Simulation summary

When a vacancy of O next to a vacancy of O in cubic Y2O3 (space group Ia-3) (charge -1, spin 1/2, about C2 symmetry, nucleus: Y with 5 O at 2.23 to 2.33 Å, 3.56 Å from the atom with the most spin, mean of 2 alike) is calculated with PBEsol on HSE06 geometries (remark: hardly checked against measurements for such a metal; the orbital term is left out, and may be large; the isotropic part lacks core polarization), the isotropic HFCC of ⁸⁹Y is 2.37 MHz and the A_dip(⁸⁹Y) (A∥ = A_iso + 2A_dip) is 0.41 MHz.